First-principles data

Calculations on Zr$_5$ZnSn$_3$ (space group P6$_3$/mcm) with r²SCAN yield a bare plasma frequency ω$_{pl}$ of 2.68 eV, a root mean square (RMS) electron velocity on the Fermi surface of 3.07 ×10⁵ m/s, an interconnect figure of merit ρλ of 22.6 ×10⁻¹⁶ Ω m², a minimum unscreened plasma frequency of 1.86 eV, a maximum plasma frequency of 3.82 eV and a product of bulk resistivity and mean free path (ρ$_{0λ}$) along the optimal axis of 11.8 ×10⁻¹⁶ Ω m².

With r²SCAN, we obtain for CaLaRu2Si2 (space group P4mm) a bare plasma frequency ω$_{pl}$ of 2.85 eV, a root mean square (RMS) electron velocity on the Fermi surface of 3.32 ×10⁵ m/s, an interconnect figure of merit ρλ of 21.8 ×10⁻¹⁶ Ω m², a minimum unscreened plasma frequency of 2.81 eV, a maximum plasma frequency of 2.92 eV and a product of bulk resistivity and mean free path (ρ$_{0λ}$) along the optimal axis of 20.5 ×10⁻¹⁶ Ω m².

With r²SCAN, we obtain for Pd$_5$Sn$_7$ (space group I4mm) a bare plasma frequency ω$_{pl}$ of 3.68 eV, a root mean square (RMS) electron velocity on the Fermi surface of 5.95 ×10⁵ m/s, an interconnect figure of merit ρλ of 23.3 ×10⁻¹⁶ Ω m², a minimum unscreened plasma frequency of 3.38 eV, a maximum plasma frequency of 4.23 eV and a product of bulk resistivity and mean free path (ρ$_{0λ}$) along the optimal axis of 18.7 ×10⁻¹⁶ Ω m².

With r²SCAN, we obtain for LaPt$_3$ (space group R$\bar{3}$m) a bare plasma frequency ω$_{pl}$ of 2.72 eV, a root mean square (RMS) electron velocity on the Fermi surface of 2.57 ×10⁵ m/s, an interconnect figure of merit ρλ of 19.0 ×10⁻¹⁶ Ω m², a minimum unscreened plasma frequency of 2.17 eV, a maximum plasma frequency of 2.95 eV and a product of bulk resistivity and mean free path (ρ$_{0λ}$) along the optimal axis of 16.3 ×10⁻¹⁶ Ω m².